DFT results

AgCuZnSiTe4 (I-4), (110) surface by r2SCAN+rVV10 → surface energy 0.59 J/m²
SrAg9Zn2(110) (I4_1/amd, no. 141) by DFT (r2SCAN) → surface energy 0.89 J/m²